DFT results

## GaTiSbO6 (space group P42nm), holes
HSE06+SOC results
thermopower at 900 K for a doping level of 1e+18 cm⁻³: 690 uV/K
thermopower at 900 K for a doping level of 1e+19 cm⁻³: 492 uV/K
thermopower at 900 K for a doping level of 1e+20 cm⁻³: 297 uV/K
thermopower at 900 K for a doping level of 1e+21 cm⁻³: 126 uV/K

## Zr5Pt3 (space group P63/mcm)
r²SCAN results
remark: without LO-TO splitting
top zone-centre optical mode: 264 cm^-1